DFT results

HfZr5Zn4 (P4mm)
functional: r²SCAN
incompressibility: 110 GPa

MgMnSiO4 (Pnma)
functional: r2SCAN+rVV10
incompressibility: 133 GPa